Simulation summary

When an O atom (bonded to 2 Ga and 1 Zn; to 1 In, 2 Ga and 1 Zn without the defect; 2.67 Å from the defect) at an O vacancy (charge +2; the missing O was bonded to 2 Ga and 1 Zn; nearest metals Ga at 2.3 Å, Zn at 2.6 Å, Ga at 3.0 Å, Ga at 3.4 Å and Zn at 3.4 Å) in amorphous InGaZnO4 is calculated with LAK on r²SCAN geometries (remark: such values missed their lab check; a learned potential made the glass), the oxygen-17 quadrupolar coupling C_Q is 4.74 MHz. When charge-compensated Gd/Ti co-doped polar orthorhombic Hf$_{0.5}$Zr$_{0.5}$O$_{2}$ (Pca2_1) with Gd on 12.5% and Ti on 6.25% of cation sites and vacancies on 3.12% of O sites (stress-free, one quasi-random Hf13Zr13Gd4Ti2O62 cell, single domain, axis 1 the long one and 3 along the polarization as counted from fluorite) is calculated with HSE06 (remark: not checked against measurements; the polar phase is strongly distorted), the elastic tensor component C$_{44}$ is 75 GPa, the elastic tensor component C$_{55}$ is 64 GPa and the elastic tensor component C$_{66}$ is 85 GPa. When the vacancy-C pair (VO–CAl) in alpha-alumina [No. 167] (charge 0, spin 1/2, about C1 symmetry, nucleus: C with 2 O at 1.47 Å and 1 Al at 2.23 Å, part of the defect and with the most spin) is calculated with PBEsol on HSE06 geometries (remark: this charge is never the stable one), the isotropic HFCC for ¹³C is 193 MHz, the b(¹³C) (where A∥ = a + 2b) is 77.5 MHz and the atomic spin population (Voronoi partitioning) is 0.711 electrons. We ran r²SCAN+rVV10 on the etch step (*NH)(*O)2SiF + HF(g) + H2O(g) → (*NH)(*O)SiF2 + *OH + H2O(g) (HF breaking the Si-O back bond, with H2O as the proton's relay; NH in place of one of the site's O neighbours) on α-cristobalite SiO$_{2}$(101) slab terminated by 4.9 single Si–OH groups per nm² of surface (1.63 nm² cell) (remark: this method missed its lab check on barriers) and found that its activation energy E$_{a}$ with respect to the adsorbed reactant state is 1.16 eV, its transition state energy E$_{TS}$ referenced to the free reactants is -0.11 eV and its E$_{a}$,rev (from adsorbed products) is 0.46 eV. When the reaction O-H* + MoCl5 → O-MoCl4* + HCl at a full inhibitor layer of aniline (bound by aniline + OH* → C6H6N* + H2O; 2.7 per nm²) on native oxide of molybdenum, modeled as amorphous MoO$_{3}$ with 4.1 OH per nm² (1.46 nm² cell) is calculated with optB88-vdW//r²SCAN+rVV10 (remark: not checked against measurements; a higher saddle may lie on the way; a structure isn't fully relaxed; from a constrained structure, not a true saddle; one patch of a glass that a learned potential made), the ΔE$_{TS}$ (vs. separated reactants) is -0.68 eV, the reaction barrier from the adsorbed state is 0.65 eV and the change in transition-state energy on inhibition, inhibited minus uninhibited, most favourable site on each surface is -0.24 eV. We ran r²SCAN+rVV10 on clean monoclinic ZrO$_{2}$($\bar{1}$11) substrate after XeF$_{2}$ adsorption (coverage 0.75 per nm², reacted: split into Xe (on Zr) and 2 × F (on Zr), 2 Xe-F bonds opened) (remark: not checked against measurements; other products may be lower) and found that its ΔE$_{ads}$, reactive, from the gas phase (exothermic < 0) is -2.93 eV. We ran r²SCAN+rVV10 on a free-standing (110) film of 6 cation layers cut from tetragonal (P42/nmc) Hf0.5Zr0.5O2 (indexed on a 3.6 × 3.6 × 5.2 Å cell, Hf and Zr in alternate planes, with 2 HCl taken up on each face per 26 Å² cell) (remark: not checked against measurements; it may have no barrier to the lower form; only metastable) and found that its effective coordination number in cation layer 1 from the surface, averaged over both faces is 6.4, its effective coordination number in cation layer 2 from the surface, averaged over both faces is 6.75 and its effective coordination number in cation layer 3 from the surface, averaged over both faces is 6.6. We ran RPBE//r²SCAN+rVV10 on the etch step (*Si)3Si• + NF3(g) → (*Si)3SiF + NF2(g) (the dangling bond taking F from NF3) on Si(111), with one F on each top Si atom (1.15 nm² cell) (remark: r2SCAN+rVV10 missed its lab check on barriers; semilocal DFT tends to lower or remove radicals' barriers) and found that its energy barrier from the adsorbed state is 0.03 eV, its apparent activation barrier relative to the separated reactants is 0.22 eV, its reverse activation barrier relative to the adsorbed products is 3.01 eV and its overall barrier including desorption (largest rise from any state to a later one) is 0.22 eV. When an added nitrogen atom in amorphous Ta$_{2}$N (in one cell, at the highest saddle of the easiest endless path, with nearby atoms Ta 1.98, Ta 2.01, Ta 2.01, Ta 2.02 Å away) is calculated with r²SCAN (remark: a learned potential made the glass), the q$_{Bader}$(N) is -1.61 e, the N partial volume (approx.) is 10.1 Å3 and the maximum host-atom displacement d$_{max}$ (found for tantalum) is 0.26 Å. When CH3CH2SH on pristine GaAs(110) (coverage 0.74 per nm², intact) is calculated with r²SCAN+rVV10, the total Bader charge summed over the adsorbate atoms, net of nuclear charge is 0.09 e and the vacuum level shift upon adsorption is -0.68 eV. When the reaction nPrCOOH → C4H7O2* + H* (by C-H scission; nPrCOOH = butanoic acid) on clean (0001) surface of ruthenium (1.01 nm² cell) is calculated with rev-vdW-DF2//r²SCAN+rVV10 (remark: r2SCAN+rVV10 missed its lab check on barriers), the reaction barrier from the adsorbed state is 0.38 eV and the ΔE$_{TS}$ (vs. separated reactants) is -0.66 eV. We ran transition-state theory on optB88-vdW//r²SCAN+rVV10 (no better than guessing on published processes) on the initial uptake of bis(ethylcyclopentadienyl)ruthenium after the inhibitor butanal (100 Pa; a full layer wherever it stays) on clean Ru(0001) vs. methylated amorphous SiO$_{2}$ as a proxy for SiOCH, with Si-CH$_{3}$ and OH densities of 2.8 and 1.4 nm⁻² (precursor at 10 Pa) (remark: r2SCAN+rVV10 missed its lab check on sticking probabilities; first steps on ideal surfaces, not a film's selectivity; one patch of a glass that a learned potential made; the slab may have a lower form; this approach missed its lab check on selectivity; uptake on Ru(0001) is rough; uptake on SiOCH may be too high) and found that its log10[uptake rate on Ru(0001) / uptake rate on SiOCH] at 250 °C is 4.8 and its log10[uptake rate on Ru(0001) / uptake rate on SiOCH] at 350 °C is 3.1.